According to r2SCAN+U+rVV10, Cs4CuSb2Br12 [C2/m] has an EFG tensor eigenvalue Vzz for Cu of -2.29 ×10²¹ V/m², an EFG asymmetry parameter η at the Cu site of 0.05, a magnitude of the Cu quadrupole coupling constant of 12.2 MHz, a highest Cu NQR frequency of 6.09 MHz, an EFG tensor eigenvalue Vzz for Sb of -3.31 ×10²¹ V/m² and an EFG asymmetry parameter η at the Sb site of 0.42.